* wurtzite AlN (space group P63mc), Zr on Al's site: r2SCAN with HSE06 band edges (remark: this method missed its lab check on levels) zero-phonon energy for hole capture at a centre of charge 0 4.71 eV, Franck–Condon shift for hole capture at charge 0 0.83 eV, average vibrational quantum for hole capture by a center of charge 0 80 meV, Huang–Rhys factor S (lower bound, hole capture, q = 0) 10.4, classical energy barrier for hole capture by multiphonon emission at charge 0 4.52 eV, free-to-bound emission linewidth at 300 K (hole capture in charge state 0) 0.63 eV
* alpha-Al<sub>2</sub>O<sub>3</sub>, vanadium-for-Al substitution: HSE06 (remark: this method missed its lab check on levels) zero-phonon energy for hole capture at a centre of charge -1 5.09 eV, Franck–Condon shift for hole capture at charge -1 1.10 eV, average vibrational quantum for hole capture by a center of charge -1 93 meV, Huang–Rhys factor S (lower bound, hole capture, q = -1) 11.9, classical energy barrier for hole capture by multiphonon emission at charge -1 3.61 eV, luminescence band maximum for radiative capture of a hole by the defect with charge -1 3.99 eV
* Si, Li substitutional (LiSi): HSE06 zero-phonon energy for hole capture at a centre of charge -1 0.58 eV, Franck–Condon shift for hole capture at charge -1 0.14 eV, average vibrational quantum for hole capture by a center of charge -1 43 meV, Huang–Rhys factor S (lower bound, hole capture, q = -1) 3.4, classical energy barrier for hole capture by multiphonon emission at charge -1 0.33 eV, luminescence band maximum for radiative capture of a hole by the defect with charge -1 0.44 eV
* ζ-Nb<sub>2</sub>O<sub>5</sub>, Ru-for-Nb substitution (RuNb): DD-RSH-CAM zero-phonon energy for hole capture at a centre of charge -1 2.78 eV, Franck–Condon shift for hole capture at charge -1 0.81 eV, average vibrational quantum for hole capture by a center of charge -1 89 meV, Huang–Rhys factor S (lower bound, hole capture, q = -1) 9.1, classical energy barrier for hole capture by multiphonon emission at charge -1 1.20 eV, luminescence band maximum for radiative capture of a hole by the defect with charge -1 1.97 eV
* 4H-SiC, Ba-for-C substitution (BaC), on the 2b site with 4 Si neighbours at a mean 1.88 Å: HSE06 (remark: a charge may not be stable) zero-phonon energy for hole capture at a centre of charge +1 1.85 eV, Franck–Condon shift for hole capture at charge +1 0.18 eV, average vibrational quantum for hole capture by a center of charge +1 87 meV, Huang–Rhys factor S (lower bound, hole capture, q = +1) 2.1, classical energy barrier for hole capture by multiphonon emission at charge +1 3.90 eV, luminescence band maximum for radiative capture of a hole by the defect with charge +1 1.67 eV
* tetragonal HfO<sub>2</sub> (space group No. 137), Ni interstitial defect (Ni<sub>i</sub>): DD-RSH-CAM (remark: a lower state may be missing; this method missed its lab check on levels) zero-phonon energy for hole capture at a centre of charge +1 5.26 eV, Franck–Condon shift for hole capture at charge +1 1.59 eV, average vibrational quantum for hole capture by a center of charge +1 54 meV, Huang–Rhys factor S (lower bound, hole capture, q = +1) 29.4, classical energy barrier for hole capture by multiphonon emission at charge +1 2.11 eV, luminescence band maximum for radiative capture of a hole by the defect with charge +1 3.67 eV
* sinoite (Si<sub>2</sub>ON<sub>2</sub>), Y-for-Si substitution (YSi): HSE06 (remark: not checked against measurements) ZPL of the conduction-band-to-defect transition (initial charge state 0) 5.58 eV, Franck-Condon shift d<sub>FC</sub> for capture of an electron by a center of charge 0 1.43 eV, average phonon energy ⟨ħω⟩ for electron trapping at a defect of charge 0 79 meV, classical electron capture barrier for charge state 0 3.02 eV, free-to-bound emission peak (radiative electron capture, initial q = 0) 4.15 eV, emission linewidth at 300 K for electron capture by the 0 charge state 0.83 eV
* monoclinic B<sub>4</sub>C (space group No. 8), Fe interstitial defect (Fe<sub>i</sub>): DD-RSH-CAM (remark: a lower state may be missing; this method missed its lab check on levels) zero-phonon energy for hole capture at a centre of charge 0 2.64 eV, Franck–Condon shift for hole capture at charge 0 0.47 eV, average vibrational quantum for hole capture by a center of charge 0 64 meV, Huang–Rhys factor S (lower bound, hole capture, q = 0) 7.3, classical energy barrier for hole capture by multiphonon emission at charge 0 2.49 eV, luminescence band maximum for radiative capture of a hole by the defect with charge 0 2.17 eV
* tetragonal HfSiO<sub>4</sub> (space group No. 141), Y-for-Hf substitution (YHf): DD-RSH-CAM (remark: a lower state may be missing; a charge may not be stable; this method missed its lab check on levels) ZPL of the conduction-band-to-defect transition (initial charge state 0) 7.37 eV, Franck-Condon shift d<sub>FC</sub> for capture of an electron by a center of charge 0 1.47 eV, average phonon energy ⟨ħω⟩ for electron trapping at a defect of charge 0 77 meV, Huang–Rhys factor (lower bound) for electron capture in the 0 charge state 19.1, classical electron capture barrier for charge state 0 5.92 eV, free-to-bound emission peak (radiative electron capture, initial q = 0) 5.90 eV
* AlAs, Mg interstitial defect (Mg<sub>i</sub>): r2SCAN with HSE06 band edges (remark: a lower state may be missing; the guest may have taken a host atom's site) zero-phonon energy for hole capture at a centre of charge 0 1.44 eV, Franck–Condon shift for hole capture at charge 0 0.40 eV, free-to-bound emission linewidth at 300 K (hole capture in charge state 0) 0.35 eV
* cubic Dy<sub>2</sub>O<sub>3</sub>, F interstitial defect (F<sub>i</sub>): r2SCAN with HSE06 band edges + a polaron self-interaction correction (remark: a lower state may be missing) ZPL of the conduction-band-to-defect transition (initial charge state 0) 4.51 eV, Franck-Condon shift d<sub>FC</sub> for capture of an electron by a center of charge 0 1.16 eV, average phonon energy ⟨ħω⟩ for electron trapping at a defect of charge 0 46 meV, Huang–Rhys factor (lower bound) for electron capture in the 0 charge state 25.3, classical electron capture barrier for charge state 0 2.41 eV, emission linewidth at 300 K for electron capture by the 0 charge state 0.64 eV
* cubic Y<sub>2</sub>O<sub>3</sub> (space group No. 206), N interstitial defect (N<sub>i</sub>): HSE06 (remark: a lower state may be missing; this method missed its lab check on levels) zero-phonon energy for hole capture at a centre of charge -1 3.00 eV, Franck–Condon shift for hole capture at charge -1 1.47 eV, average vibrational quantum for hole capture by a center of charge -1 77 meV, Huang–Rhys factor S (lower bound, hole capture, q = -1) 19.1, classical energy barrier for hole capture by multiphonon emission at charge -1 0.40 eV, luminescence band maximum for radiative capture of a hole by the defect with charge -1 1.53 eV
* orthorhombic HfZrO<sub>4</sub> (space group No. 65), W-for-Zr substitution (WZr): DD-RSH-CAM zero-phonon energy for hole capture at a centre of charge +1 3.59 eV, Franck–Condon shift for hole capture at charge +1 1.27 eV, average vibrational quantum for hole capture by a center of charge +1 82 meV, Huang–Rhys factor S (lower bound, hole capture, q = +1) 15.6, classical energy barrier for hole capture by multiphonon emission at charge +1 1.05 eV, luminescence band maximum for radiative capture of a hole by the defect with charge +1 2.31 eV
* YAl3N4 (space group Cm), C on N's site, an ordered alloy, on the 2a site with 2 Al + 2 Y neighbours at a mean 1.99 Å: r2SCAN with HSE06 band edges (remark: this method missed its lab check on levels) zero-phonon energy for hole capture at a centre of charge -1 2.25 eV, Franck–Condon shift for hole capture at charge -1 0.56 eV, average vibrational quantum for hole capture by a center of charge -1 67 meV, Huang–Rhys factor S (lower bound, hole capture, q = -1) 8.4, classical energy barrier for hole capture by multiphonon emission at charge -1 1.26 eV, free-to-bound emission linewidth at 300 K (hole capture in charge state -1) 0.49 eV
* monoclinic InAl<sub>7</sub>N<sub>8</sub> (space group No. 8), Ti-for-Al substitution (TiAl), an ordered alloy, on the 4b site with 4 N neighbours at a mean 1.90 Å: DD-RSH-CAM (remark: this method missed its lab check on levels) zero-phonon energy for hole capture at a centre of charge 0 3.57 eV, Franck–Condon shift for hole capture at charge 0 0.89 eV, average vibrational quantum for hole capture by a center of charge 0 85 meV, Huang–Rhys factor S (lower bound, hole capture, q = 0) 10.5, classical energy barrier for hole capture by multiphonon emission at charge 0 2.02 eV, luminescence band maximum for radiative capture of a hole by the defect with charge 0 2.68 eV
* monoclinic ZrO<sub>2</sub>, K interstitial defect (K<sub>i</sub>): HSE06 (remark: a lower state may be missing; the carriers may be the host's own; this method missed its lab check on levels) zero-phonon energy for hole capture at a centre of charge 0 4.85 eV, Franck–Condon shift for hole capture at charge 0 0.69 eV, average vibrational quantum for hole capture by a center of charge 0 72 meV, Huang–Rhys factor S (lower bound, hole capture, q = 0) 9.5, classical energy barrier for hole capture by multiphonon emission at charge 0 6.31 eV, luminescence band maximum for radiative capture of a hole by the defect with charge 0 4.17 eV
* molybdenite (MoS<sub>2</sub>) (space group No. 194), Fe-for-Mo substitution (FeMo): r2SCAN+rVV10 with HSE06 band edges (remark: this method missed its lab check on levels) ZPL of the conduction-band-to-defect transition (initial charge state 0) 0.75 eV, Franck-Condon shift d<sub>FC</sub> for capture of an electron by a center of charge 0 0.24 eV, average phonon energy ⟨ħω⟩ for electron trapping at a defect of charge 0 18 meV, Huang–Rhys factor (lower bound) for electron capture in the 0 charge state 13.1, classical electron capture barrier for charge state 0 0.27 eV, emission linewidth at 300 K for electron capture by the 0 charge state 0.27 eV
* tetragonal rutile SnO<sub>2</sub>, B-for-Sn substitution (BSn): r2SCAN with HSE06 band edges + a polaron self-interaction correction (remark: this method missed its lab check on levels) ZPL of the conduction-band-to-defect transition (initial charge state 0) 1.27 eV, Franck-Condon shift d<sub>FC</sub> for capture of an electron by a center of charge 0 0.79 eV, average phonon energy ⟨ħω⟩ for electron trapping at a defect of charge 0 64 meV, Huang–Rhys factor (lower bound) for electron capture in the 0 charge state 12.4, classical electron capture barrier for charge state 0 0.07 eV
* wurtzite CdSe (space group P63mc), Zr on Cd's site: DD-RSH-CAM zero-phonon energy for hole capture at a centre of charge +1 1.70 eV, Franck–Condon shift for hole capture at charge +1 0.37 eV, average vibrational quantum for hole capture by a center of charge +1 24 meV, Huang–Rhys factor S (lower bound, hole capture, q = +1) 15.2, classical energy barrier for hole capture by multiphonon emission at charge +1 1.21 eV, luminescence band maximum for radiative capture of a hole by the defect with charge +1 1.33 eV
* ZnO, Pt-for-Zn substitution (PtZn): HSE06 ZPL of the conduction-band-to-defect transition (initial charge state +2) 1.81 eV, Franck-Condon shift d<sub>FC</sub> for capture of an electron by a center of charge +2 0.99 eV, average phonon energy ⟨ħω⟩ for electron trapping at a defect of charge +2 60 meV, classical electron capture barrier for charge state +2 0.17 eV, free-to-bound emission peak (radiative electron capture, initial q = +2) 0.82 eV, emission linewidth at 300 K for electron capture by the +2 charge state 0.63 eV
* greenockite (CdS), Fe-for-Cd substitution (FeCd): r2SCAN+rVV10 with HSE06 band edges (remark: this method missed its lab check on levels) zero-phonon energy for hole capture at a centre of charge 0 1.17 eV, Franck–Condon shift for hole capture at charge 0 0.27 eV, average vibrational quantum for hole capture by a center of charge 0 35 meV, Huang–Rhys factor S (lower bound, hole capture, q = 0) 7.6, classical energy barrier for hole capture by multiphonon emission at charge 0 0.76 eV, free-to-bound emission linewidth at 300 K (hole capture in charge state 0) 0.30 eV
* 2H-MoTe2 (space group P63/mmc), interstitial B: HSE06 (remark: a lower state may be missing; a charge may not be stable; this method missed its lab check on levels) ZPL of the conduction-band-to-defect transition (initial charge state +1) 0.66 eV, Franck-Condon shift d<sub>FC</sub> for capture of an electron by a center of charge +1 0.22 eV, average phonon energy ⟨ħω⟩ for electron trapping at a defect of charge +1 24 meV, Huang–Rhys factor (lower bound) for electron capture in the +1 charge state 9.1, classical electron capture barrier for charge state +1 0.22 eV, free-to-bound emission peak (radiative electron capture, initial q = +1) 0.44 eV
* InP, Ir-for-In substitution (IrIn): HSE06 zero-phonon energy for hole capture at a centre of charge 0 0.71 eV, Franck–Condon shift for hole capture at charge 0 0.26 eV, average vibrational quantum for hole capture by a center of charge 0 25 meV, Huang–Rhys factor S (lower bound, hole capture, q = 0) 10.4, classical energy barrier for hole capture by multiphonon emission at charge 0 0.20 eV, luminescence band maximum for radiative capture of a hole by the defect with charge 0 0.46 eV
* ferroelectric LiNbO3 (space group R3c), W on Nb's site: r2SCAN with HSE06 band edges zero-phonon energy for hole capture at a centre of charge 0 4.23 eV, Franck–Condon shift for hole capture at charge 0 0.63 eV, average vibrational quantum for hole capture by a center of charge 0 58 meV, Huang–Rhys factor S (lower bound, hole capture, q = 0) 10.8, classical energy barrier for hole capture by multiphonon emission at charge 0 5.15 eV, free-to-bound emission linewidth at 300 K (hole capture in charge state 0) 0.50 eV
* Ta3N5 (space group Cmcm), interstitial Ti: r2SCAN with HSE06 band edges (remark: a lower state may be missing; a charge may not be stable) zero-phonon energy for hole capture at a centre of charge +3 1.51 eV, Franck–Condon shift for hole capture at charge +3 0.62 eV, average vibrational quantum for hole capture by a center of charge +3 48 meV, Huang–Rhys factor S (lower bound, hole capture, q = +3) 12.9, classical energy barrier for hole capture by multiphonon emission at charge +3 0.32 eV, free-to-bound emission linewidth at 300 K (hole capture in charge state +3) 0.48 eV
* YAG (Y3Al5O12) (space group Ia-3d), Hf on Y's site: DD-RSH-CAM (remark: a lower state may be missing; this method missed its lab check on levels) zero-phonon energy for hole capture at a centre of charge 0 6.68 eV, Franck–Condon shift for hole capture at charge 0 1.09 eV, average vibrational quantum for hole capture by a center of charge 0 75 meV, Huang–Rhys factor S (lower bound, hole capture, q = 0) 14.6, classical energy barrier for hole capture by multiphonon emission at charge 0 7.18 eV, luminescence band maximum for radiative capture of a hole by the defect with charge 0 5.59 eV
* monoclinic ScAl<sub>7</sub>N<sub>8</sub> (space group No. 8), Re-for-Sc substitution (ReSc), an ordered alloy: DD-RSH-CAM zero-phonon energy for hole capture at a centre of charge +1 3.13 eV, Franck–Condon shift for hole capture at charge +1 0.74 eV, average vibrational quantum for hole capture by a center of charge +1 80 meV, Huang–Rhys factor S (lower bound, hole capture, q = +1) 9.3, classical energy barrier for hole capture by multiphonon emission at charge +1 1.94 eV, luminescence band maximum for radiative capture of a hole by the defect with charge +1 2.39 eV
* bixbyite In<sub>2</sub>O<sub>3</sub>, Pd interstitial defect (Pd<sub>i</sub>): DD-RSH-CAM (remark: a lower state may be missing; a charge may not be stable; this method missed its lab check on levels) ZPL of the conduction-band-to-defect transition (initial charge state +3) 2.34 eV, Franck-Condon shift d<sub>FC</sub> for capture of an electron by a center of charge +3 1.42 eV, average phonon energy ⟨ħω⟩ for electron trapping at a defect of charge +3 63 meV, Huang–Rhys factor (lower bound) for electron capture in the +3 charge state 22.5, classical electron capture barrier for charge state +3 0.15 eV, free-to-bound emission peak (radiative electron capture, initial q = +3) 0.92 eV
* GaN, Fe-for-Ga substitution (FeGa): DD-RSH-CAM (remark: this method missed its lab check on levels) zero-phonon energy for hole capture at a centre of charge -1 3.43 eV, Franck–Condon shift for hole capture at charge -1 0.60 eV, average vibrational quantum for hole capture by a center of charge -1 79 meV, Huang–Rhys factor S (lower bound, hole capture, q = -1) 7.6, classical energy barrier for hole capture by multiphonon emission at charge -1 3.33 eV, luminescence band maximum for radiative capture of a hole by the defect with charge -1 2.83 eV
* rutile TiO2 (space group P42/mnm), Mo on Ti's site: HSE06 zero-phonon energy for hole capture at a centre of charge +1 2.18 eV, Franck–Condon shift for hole capture at charge +1 1.07 eV, average vibrational quantum for hole capture by a center of charge +1 77 meV, Huang–Rhys factor S (lower bound, hole capture, q = +1) 13.9, classical energy barrier for hole capture by multiphonon emission at charge +1 0.29 eV, luminescence band maximum for radiative capture of a hole by the defect with charge +1 1.11 eV
* beta-Si<sub>3</sub>N<sub>4</sub>, Al-for-Si substitution (AlSi): HSE06 (remark: not checked against measurements) ZPL of the conduction-band-to-defect transition (initial charge state 0) 5.16 eV, Franck-Condon shift d<sub>FC</sub> for capture of an electron by a center of charge 0 0.87 eV, average phonon energy ⟨ħω⟩ for electron trapping at a defect of charge 0 90 meV, Huang–Rhys factor (lower bound) for electron capture in the 0 charge state 9.7, classical electron capture barrier for charge state 0 5.25 eV, free-to-bound emission peak (radiative electron capture, initial q = 0) 4.28 eV
* ZnInGaO4 (space group R3m), Li on In's site: HSE06 ZPL of the conduction-band-to-defect transition (initial charge state -1) 1.90 eV, Franck-Condon shift d<sub>FC</sub> for capture of an electron by a center of charge -1 1.12 eV, average phonon energy ⟨ħω⟩ for electron trapping at a defect of charge -1 44 meV, Huang–Rhys factor (lower bound) for electron capture in the -1 charge state 25.5, classical electron capture barrier for charge state -1 0.13 eV, free-to-bound emission peak (radiative electron capture, initial q = -1) 0.77 eV